DFT results

YAB (yttrium aluminum borate) (600 K) was studied in r²SCAN, where its frequency below which heat is carried (50%) equals 125 cm-1 and its frequency below which heat is carried (90%) equals 356 cm-1.

Within r²SCAN, magnesium indium oxide (space group #74) (600 K) is found to have a frequency below which heat is carried (50%) of 58 cm-1 and a frequency below which heat is carried (90%) of 165 cm-1.

PdV2O6 (space group C2/c) (at 300 K) was studied in r²SCAN, where its frequency below which heat is carried (50%) equals 63 cm-1 and its frequency below which heat is carried (90%) equals 325 cm-1.

Within r2SCAN+rVV10, sodium telluride (space group #225) (300 K) is found to have a frequency below which heat is carried (50%) of 40 cm-1 and a frequency below which heat is carried (90%) of 133 cm-1.

Within r²SCAN, InAuO<sub>2</sub> (space group #166) (300 K) is found to have a frequency below which heat is carried (50%) of 70 cm-1 and a frequency below which heat is carried (90%) of 161 cm-1.

Within r2SCAN+rVV10, chalcopyrite silver gallium telluride (300 K) is found to have a frequency below which heat is carried (50%) of 22 cm-1 and a frequency below which heat is carried (90%) of 75 cm-1.

MnZnP<sub>2</sub>O<sub>7</sub> (space group #14) (300 K) was studied in r2SCAN+U, where its frequency below which heat is carried (50%) equals 57 cm-1 and its frequency below which heat is carried (90%) equals 168 cm-1.

ordered Hf<sub>0.5</sub>Ti<sub>0.5</sub>O<sub>2</sub> (space group #1) (600 K) was studied in r²SCAN, where its frequency below which heat is carried (50%) equals 52 cm-1 and its frequency below which heat is carried (90%) equals 263 cm-1.

AlFeGd<sub>3</sub>S<sub>7</sub> (space group #173) (300 K) was studied in r²SCAN, where its frequency below which heat is carried (50%) equals 31 cm-1 and its frequency below which heat is carried (90%) equals 130 cm-1.

Within r²SCAN, Au3SnP7 (space group P21/m) (at 600 K) is found to have a frequency below which heat is carried (50%) of 31 cm-1 and a frequency below which heat is carried (90%) of 211 cm-1.

VCrIn<sub>2</sub>O<sub>6</sub> (space group #146) (600 K) was studied in r2SCAN+U, where its frequency below which heat is carried (50%) equals 67 cm-1 and its frequency below which heat is carried (90%) equals 211 cm-1.

Within r2SCAN+rVV10, OsCuCl<sub>6</sub> (space group #12) (300 K) is found to have a frequency below which heat is carried (50%) of 42 cm-1 and a frequency below which heat is carried (90%) of 98 cm-1.

SrGe2O5 (space group Cmce) (at 600 K) was studied in r²SCAN, where its frequency below which heat is carried (50%) equals 92 cm-1 and its frequency below which heat is carried (90%) equals 515 cm-1.

Within r2SCAN+rVV10, SnMnS<sub>3</sub> (space group #62) (300 K) is found to have a frequency below which heat is carried (50%) of 69 cm-1 and a frequency below which heat is carried (90%) of 180 cm-1.

chalcopyrite Ga<sub>0.5</sub>Al<sub>0.5</sub>N (600 K) was studied in r²SCAN, where its frequency below which heat is carried (50%) equals 103 cm-1 and its frequency below which heat is carried (90%) equals 212 cm-1.

B<sub>8</sub>O (space group #6) (600 K) was studied in r²SCAN, where its frequency below which heat is carried (50%) equals 171 cm-1 and its frequency below which heat is carried (90%) equals 374 cm-1.

alpha-YDS (300 K) was studied in r²SCAN, where its frequency below which heat is carried (50%) equals 76 cm-1 and its frequency below which heat is carried (90%) equals 221 cm-1.

LaZnPO (space group R-3m) (at 600 K) was studied in r²SCAN, where its frequency below which heat is carried (50%) equals 52 cm-1 and its frequency below which heat is carried (90%) equals 118 cm-1.

Within r2SCAN+rVV10, Mg3BiSb (space group P21/m) (at 300 K) is found to have a frequency below which heat is carried (50%) of 25 cm-1 and a frequency below which heat is carried (90%) of 79 cm-1.

RbLiSe (space group P4/nmm) (at 300 K) was studied in r2SCAN+rVV10, where its frequency below which heat is carried (50%) equals 48 cm-1 and its frequency below which heat is carried (90%) equals 104 cm-1.

Within r2SCAN+rVV10, Sr<sub>2</sub>BaAs<sub>2</sub> (space group #164) (600 K) is found to have a frequency below which heat is carried (50%) of 40 cm-1 and a frequency below which heat is carried (90%) of 109 cm-1.

In<sub>6</sub>Sr<sub>2</sub>BaO<sub>12</sub> (space group #174) (300 K) was studied in r²SCAN, where its frequency below which heat is carried (50%) equals 56 cm-1 and its frequency below which heat is carried (90%) equals 166 cm-1.

YbCsS<sub>2</sub> (space group #194) (300 K) was studied in r2SCAN+rVV10, where its frequency below which heat is carried (50%) equals 62 cm-1 and its frequency below which heat is carried (90%) equals 100 cm-1.

Within r²SCAN, SrCa3Ge2 (space group Pmc21) (at 600 K) is found to have a frequency below which heat is carried (50%) of 43 cm-1 and a frequency below which heat is carried (90%) of 126 cm-1.

Within r2SCAN+U, PdMnAgO<sub>4</sub> (space group #74) (300 K) is found to have a frequency below which heat is carried (50%) of 59 cm-1 and a frequency below which heat is carried (90%) of 280 cm-1.

Within r2SCAN+U, calcium manganese pyrophosphate (space group #2) (300 K) is found to have a frequency below which heat is carried (50%) of 69 cm-1 and a frequency below which heat is carried (90%) of 239 cm-1.

V<sub>5</sub>MgO<sub>12</sub> (space group #1) (300 K) was studied in r2SCAN+U, where its frequency below which heat is carried (50%) equals 58 cm-1 and its frequency below which heat is carried (90%) equals 252 cm-1.

Within r2SCAN+rVV10, ZnSrSb (space group #12) (300 K) is found to have a frequency below which heat is carried (50%) of 39 cm-1 and a frequency below which heat is carried (90%) of 95 cm-1.

Within r²SCAN, RuBi<sub>2</sub>O<sub>6</sub> (space group #136) (300 K) is found to have a frequency below which heat is carried (50%) of 55 cm-1 and a frequency below which heat is carried (90%) of 157 cm-1.

Within r²SCAN, HfZr2Ni4Bi2Sb2 (space group I-42m) (at 300 K) is found to have a frequency below which heat is carried (50%) of 48 cm-1 and a frequency below which heat is carried (90%) of 122 cm-1.

Within r²SCAN, ZnAl2GeN4 (space group I-42m) (at 600 K) is found to have a frequency below which heat is carried (50%) of 100 cm-1 and a frequency below which heat is carried (90%) of 295 cm-1.

fergusonite yttrium niobate (300 K) was studied in r²SCAN, where its frequency below which heat is carried (50%) equals 82 cm-1 and its frequency below which heat is carried (90%) equals 294 cm-1.